{"compound": "Pca21 ZrO2 with N replacing 3.12% of the anions and H replacing 3.12% of the anions", "system": "stress-free, Zr32O60N2H2 cell, uniform polarization reversal with the polar and spacer layers swapping roles", "method": "HSE06 on r2SCAN+rVV10 geometries", "remark": "not checked against measurements", "switching barrier [meV per formula unit]": 50.9}
{"compound": "wurtzite-phase AlN (0001) layer between two grounded Ru (0001) contacts", "system": "8 cation planes thick, hcp Ru strained to fit the film, abrupt single-domain model, with 1 N added for each outermost cation at its top interface, polarized toward the top interface", "method": "HSE06 band edges on the r2SCAN+rVV10 line-up", "remark": "this method missed its lab check", "electron barrier (interface that the polarization points away from) [eV]": 3.23, "electron barrier (interface that the polarization points toward) [eV]": 3.31, "hole barrier (interface that the polarization points away from) [eV]": 2.44, "hole barrier (interface that the polarization points toward) [eV]": 2.36}
{"compound": "saddle point for the gas-phase SiBr4 + In(CH3)3 → SiBr3CH3 + In(CH3)2Br ligand-exchange reaction", "system": "singlet path", "method": "ωB97X-D3(BJ)", "magnitude of the imaginary frequency [cm-1]": 236, "total Hirshfeld charge on the first reactant's atoms [e]": 0.00}
{"compound": "rutile SnO2", "space_group": "#136", "system": "substitutional cobalt impurity at the tin site, net spin 2 μB at charge +1 and 1 μB at charge 0", "method": "DD-r2SCAN + one-dimensional multiphonon theory with HSE06 coupling", "remark": "the spin is unsure; other routes probably dominate; such values missed their lab check badly, and real capture can be far faster", "direct multiphonon capture cross-section at 300 K (hole capture at charge 0) [cm²]": 4.9e-18}
{"compound": "reactant complex of the gas-phase oxidative addition Mo(CH2CHCH2)Cp(CO) + CH4 → MoH(CH2CHCH2)(CH3)Cp(CO)", "system": "singlet", "method": "r2SCAN-D4//ωB97X-D3(BJ)", "remark": "not checked against measurements", "enthalpy at 298 K relative to the separated reactants [kJ/mol]": -28.2}
{"compound": "the gas-phase ligand exchange Ru(CH3)2Cl2 + Al(CH3)3 → Ru(CH3)3Cl + Al(CH3)2Cl", "method": "r2SCAN-D4//ωB97X-D3(BJ)", "remark": "not checked against measurements", "transition-state enthalpy at 298 K (relative to the separated reactants, triplet path, step 2 of 2) [kJ/mol]": -92.2}
{"compound": "O at the Σ9 (114)[1-10] symmetric tilt boundary in body-centred cubic W", "system": "interstitial, 2.35 solute atoms per nm²", "method": "r2SCAN + Landauer transport", "remark": "this method missed its lab check on pure metals' clean boundaries; the functionals differ widely on the added resistance; may not be converged", "specific resistance added to the clean boundary's [fΩ m²]": 0.14, "specific resistance [fΩ m²]": 1.46, "mean electron reflection probability [%]": 56.0, "Landauer conductance per area [×10¹⁵ S/m²]": 0.3829}
{"compound": "amorphous indium-gallium oxide (1:1 In:Ga)", "system": "O atom (of a hydroxyl; neighbours In at 2.11 Å (which has 5 O), In at 2.12 Å (6 O); H at 0.973 Å; 0.97 Å from the defect) at interstitial H (charge +1; as a hydroxyl; nearest metals In at 2.7 Å, In at 2.7 Å, In at 2.8 Å, Ga at 3.0 Å and Ga at 3.4 Å)", "method": "r2SCAN", "remark": "not checked against measurements; a learned potential made the glass; without the cell's charged background, about 0.2 eV higher per unit of positive charge; with the core hole its sign may differ", "initial-state O 1s binding-energy shift (relative to its element's mean in the defect-free film) [eV]": 0.47, "initial-state O 1s binding-energy shift (relative to the same atom without the defect) [eV]": 1.23}
{"compound": "NH3-assisted hydrolysis of the Si–Si bond in the silicon cluster model SiF3-SiH3 in aqueous solution", "system": "3 further explicit waters, etchant at 1 mol/L, associative path", "method": "PBE0-D3(BJ)/SMD//B3LYP-D4", "remark": "this method missed its lab check", "Gibbs energy of the product complex relative to the separated reactants (25 °C) [kJ/mol]": -128.9}
{"compound": "CH3C(C)CH(ads) → CH2C(C)CH(ads) + H(ads) on Al/Cu-terminated θ-CuAl2(101)", "method": "optB88-vdW//rev-vdW-DF2", "remark": "not checked against measurements", "reaction energy (each species adsorbed separately) [eV]": 0.47}
{"compound": "OOH adsorbed on Ru(0001) precovered with 5.9 C2H5 per nm²", "system": "1.02 nm² cell", "method": "r2SCAN+rVV10//rev-vdW-DF2", "remark": "the same calculation in rev-vdW-DF2 missed its lab check on clean surfaces; an adsorbed state may be short-lived", "formation energy (against H2O(g) and H2(g)) [eV]": 3.51}
{"compound": "TiN", "space_group": "#225", "system": "open-type step running in the [11-2] direction on the (111) facet with titanium termination, unreconstructed, one layer high, from the vicinal (153) surface with terraces 4.5 Å wide, second lowest-energy edge termination in PBEsol at midway chemical potentials, whose least coordinated atom is Ti with 2 neighbours, stoichiometric", "method": "PBEsol", "lowering of the step energy by relaxation (per period) [meV]": 382, "number of missing neighbours per period (within 2.53 Å, beyond the terraces')": 2, "step period [Å]": 5.16, "step height [Å]": 2.43}
{"compound": "hexagonal La2O3", "space_group": "#164", "system": "substitutional hafnium impurity at the lanthanum site paired with the hydrogen interstitial, charge 0, at a 4-fold site of O, Cs symmetry, local vibrational mode: the 3rd highest of 5", "method": "r2SCAN", "isotope shift of the harmonic wavenumber (D in place of the defect's H) [cm-1]": -198.1, "harmonic H/D wavenumber ratio (D in place of the defect's H)": 1.319}
{"compound": "zinc blende InP", "system": "substitutional silver impurity at the indium site, net spin 1 μB at charge -1 and 0 μB at charge -2", "method": "HISS + one-dimensional multiphonon theory with HSE06 coupling", "remark": "from an extrapolated curve; other routes probably dominate; such values missed their lab check badly, and real capture can be far faster", "direct multiphonon capture cross-section at 300 K (hole capture at charge -2) [cm²]": 1.4e-20}
{"compound": "TS2 of Si–Ge bond oxidation by H2O2(aq), Si(GeH3)(OH)2–GeH3 model cluster of SiGe", "system": "1 further explicit water, etchant at 1 mol/L, multistep oxidation; at this point: Ge-O forms, Si-Ge breaks, O-O breaks and H transfer", "method": "B3LYP-D4/C-PCM", "Si-Ge distance (bond to the leaving group) [Å]": 2.520, "magnitude of the imaginary frequency [cm-1]": 417}
{"compound": "zinc blende GaAs", "space_group": "#216", "system": "gallium on the arsenic site paired with a substitutional silicon impurity at the arsenic site, charge +1, spin 1, about Cs symmetry, nucleus: Ga with 3 As at 2.43 to 2.46 Å and 1 Ga at 2.58 Å, 2.58 Å from the atom with the most spin", "method": "PBEsol on HSE06 geometries", "remark": "the ground state is unsure; a mean over unlike nuclei or directions; not a gapped ground state in this method; the isotropic part lacks core polarization", "isotropic ⁶⁹Ga hyperfine coupling a [MHz]": 57.7, "axial ⁶⁹Ga hyperfine coupling b (A∥ = a + 2b) [MHz]": 16.6}
{"compound": "regular bond between Ga and O near the interface of amorphous SiO2 on β-phase Ga2O3(-201)", "system": "0.0 Å into the β-Ga2O3 from interface 1, total charge 0, reaction: Ga-O + HCl → Ga-Cl + H-O", "method": "r2SCAN", "remark": "one path at one site in one model; the bonds that change differ from those named; only H's modes are counted; not checked against measurements", "zero-point correction to the forward barrier (with hydrogen) [eV]": -0.083, "zero-point correction to the forward barrier (with deuterium) [eV]": -0.059, "zero-point correction to the reverse barrier (with hydrogen) [eV]": -0.173, "zero-point correction to the reverse barrier (with deuterium) [eV]": -0.123, "zero-point correction to the reaction energy (with hydrogen) [eV]": 0.090, "zero-point correction to the reaction energy (with deuterium) [eV]": 0.064}
{"compound": "polar orthorhombic (Pca21) ZrO2 with Sc on 6.25% of the cation sites and W on 3.12% of the cation sites", "system": "stress-free, one quasi-random Zr29Sc2WO64 cell, uniform polarization reversal through the tetragonal structure", "method": "r2SCAN", "remark": "the same calculation in r2SCAN+rVV10 missed its lab check; real films switch at far lower fields", "intrinsic coercive field from the path's steepest slope (forward) [MV/cm]": 9.8, "intrinsic coercive field from the path's steepest slope (backward) [MV/cm]": 7.3}
{"compound": "a single Hf adatom on bare RuAl(110)", "method": "transition-state theory on RPBE with rev-vdW-DF2's prefactor", "remark": "the same calculation in r2SCAN+rVV10 missed its lab check on barriers", "rate per path of hopping in the easiest direction (25 °C) [s⁻¹]": 6.2e-10, "rate per path of hopping in the easiest direction (100 °C) [s⁻¹]": 1.4e-05, "rate per path of hopping in the easiest direction (250 °C) [s⁻¹]": 1.2, "rate per path of hopping in the easiest direction (400 °C) [s⁻¹]": 690}
{"compound": "4H-SiC", "space_group": "#186", "system": "carbon on the silicon site paired with a substitutional gallium impurity at the silicon site, 4H polytype, charge -1, on the Si site with 4 C at 1.89 to 1.90 Å and the Si site with 4 C at 1.88 to 1.89 Å, atom: C with 4 C at 1.63 to 1.69 Å, part of the defect", "method": "r2SCAN ΔSCF", "remark": "such values missed their lab check", "core-level C 1s binding-energy shift (relative to the mean over C's sites in the perfect crystal) [eV]": 2.93, "initial-state part of the C 1s shift (relative to the mean over C's sites in the perfect crystal) [eV]": 3.11, "final-state (screening) part of the C 1s shift (relative to the mean over C's sites in the perfect crystal) [eV]": -0.18}
{"compound": "elementary step H2* → 2H* on Mo(110) in the presence of 1.8 CH2CHCHCH2* per nm²", "system": "1.12 nm² cell", "method": "r2SCAN+rVV10//rev-vdW-DF2", "remark": "the same calculation in rev-vdW-DF2 missed its lab check on clean surfaces' barriers; the layer has a lower arrangement that the search missed", "activation barrier from the adsorbed reactant [eV]": 0.18, "reverse activation barrier from the separately adsorbed products [eV]": 1.51, "energy of the transition state relative to the gas-phase reactant [eV]": -0.45}
{"compound": "BAs (F-43m) with C on 6.25% of the B sites (2.3×10²¹ cm⁻³)", "system": "periodic array of neutral dopants, at the undoped r2SCAN lattice, no spin-orbit coupling", "method": "TASK on r2SCAN geometries", "remark": "not checked against measurements", "Fermi level above the conduction band edge (undoped host with as many electrons in rigid bands) [eV]": 0.464, "density of states at the Fermi level (undoped host with as many electrons in rigid bands) [per eV per cm³]": 8.9e+21}
{"compound": "wurtzite Al0.75Sc0.25N with substitutional Ca (4.17% of cations) and substitutional O (4.17% of anions)", "system": "stress-free, one quasi-random Al34Sc12Ca2N46O2 cell, uniform polarization reversal through the layered hexagonal structure", "method": "r2SCAN", "remark": "the same calculation in r2SCAN+rVV10 missed its lab check; real films switch at far lower fields", "intrinsic coercive field from the path's steepest slope (forward) [MV/cm]": 17.6, "intrinsic coercive field from the path's steepest slope (backward) [MV/cm]": 17.1}
{"compound": "monoclinic HfO2", "system": "substitutional magnesium impurity at the hafnium site paired with a substitutional tungsten impurity at the hafnium site, charge +1, spin 1/2, about C1 symmetry, nucleus: W with 7 O at 1.80 to 2.24 Å, part of the defect, 3.7 Å from the atom with the most spin", "method": "PBEsol on HSE06 geometries", "remark": "transition-metal guests' couplings missed their lab check; this charge is never the stable one; the isotropic part lacks core polarization", "axial ¹⁸³W hyperfine coupling b (A∥ = a + 2b) [MHz]": -0.01}